Computed values

According to DFT-LDA, PbW<sub>4</sub>La<sub>2</sub>SiGe<sub>2</sub>C<sub>2</sub> (I4mm, No. 107) (remark: doubtful: it includes the strain energy of another functional's geometry) has an energy of mixing from La2W4SiGe3C2 and La2W4Pb3SiC2 in the I4mm structure of -1.968 meV/atom.